Computed values

| compound | symmetry | case | theory | electronic density of states near the Fermi level (within about 0.4 eV) [states/eV per atom] |
|---|---|---|---|---|
| Ba3Ta2O7 | I4/mmm | Nb substituting for Ta, 12.5% Nb | MVS | 0.253 |